crystal; space group; functional; hole mass (at 5° from [101]) [m_e]; hole mass (at 2° from [10−1]) [m_e]
Mn₂ZnBaF₈; P2/m; r2SCAN+U; 1.6; 39